Simulation summary

B3LYP-D4/C-PCM with 12 explicit outer waters run on monocation [LaCl₂(H₂O)₇]⁺ in water solution, capped square antiprismatic, singlet (remark: a species often fell apart among outer waters) finished: La–Cl bond length (avg.) = 3.140 Å, ⟨r(La–OH2)⟩ = 2.665 Å, count of donated hydrogen bonds to outer-sphere water = 11, no. of H-bonds accepted from outer H₂O = 8